DFT results

interstitial metal atom, Pb, in organosilicate low-k dielectric (SiCOH) with [CH3]/[Si] = 2/3, charge state q = 0, lowest-energy site per supercell, averaged over supercells / DFT-r2SCAN (remark: this method missed its lab check; the glass is a bond-switching model) / nearest-neighbor distance of Pb: 1.86 Å